Simulation summary

Formula & Space group & Theory & Remark & Theoretical electronic band gap [eV] & lab value \\
\hline
NaGeTaO5 & C2/c & HSE06 & - & 5.2 & - \\
anhydrite (CaSO$_4$) & - & r²SCAN0 & - & 9.4 & - \\
La$_3$YTi$_4$O$_{14}$ (lanthanum yttrium titanium oxide) & R-3m & HSE06 & - & 4.5 & - \\
CsAg2InS3 & P21/c & G0W0 with spin-orbit coupling & - & 2.2 & - \\
Rb & Fm-3m & r²SCAN+rVV10 & - & 0.0 & Rb (phase not stated): band gap = 0 eV (a metal, no gap) \\
Pt$_7$Ge(SO$_4$)$_8$ & P-1 & HSEsol & - & 3.2 & - \\
Zn$_2$GaO$_2$N & Cmc2$_1$ & HSE06 & - & 2.7 & - \\
Hf5Sn3B & P63/mcm & r2SCAN & - & 0.0 & - \\
AgCd2AlSe4 & I-42m & G0W0 with spin-orbit coupling & - & 2.0 & - \\
Au(TeO$_3$)Cl & P-1 & r²SCAN+rVV10 & - & 1.7 & - \\
chalcopyrite BeSnAs2 & I-42d & an optimally tuned hybrid with spin-orbit coupling & - & 1.2 & - \\
CuMg30AlO32 & P4/mmm & HSE06 & - & 3.6 & - \\
SrYCuTe3 & Cmcm & HSE06 & - & 1.3 & - \\
GeSi$_2$S$_6$ & C2/c & G0W0 with spin-orbit coupling & - & 3.3 & - \\
LaYO$_2$(O$_2$) & Cm & HSE06 & - & 5.5 & - \\
ordered Sr$_{0.5}$Ca$_{0.5}$O$_2$ & C2 & r²SCAN+rVV10 & - & 3.6 & - \\
thortveitite-type Mg2As2O7 & C2/m & HSE06 & - & 5.6 & - \\
BaW2O6(TeO3) & Pnma & HSEsol & - & 4.2 & - \\
pyrochlore Lu$_2$Sn$_2$O$_7$ & - & r²SCAN+rVV10 & - & 3.5 & - \\
CaZn$_7$Ga$_{16}$Ge$_8$N$_{32}$ & I-42m & r²SCANh & - & 2.9 & - \\
InSbS$_2$ & P2$_1$/m & G0W0 with spin-orbit coupling & - & 0.8 & - \\
CuMg$_7$In$_8$F$_{40}$ (copper magnesium indium fluoride) & P-1 & r2SCAN & - & 1.4 & - \\
ZrSnO4 & P2/c & DD-r²SCANH with spin-orbit coupling & - & 6.3 & - \\
Nd2PtO4 & Cmce & HSE06 & 4f levels left out & 2.1 & - \\